Simulation summary

Calculations on CuScSn₂O₆ (R3) with AM05 yield a theoretical band gap of 0.00 eV.
Calculations on an atomically thin sheet of PtSSe (in-plane ε_xx = ε_yy = +3%) with DFT-PBEsol yield a theoretical band gap of 1.27 eV.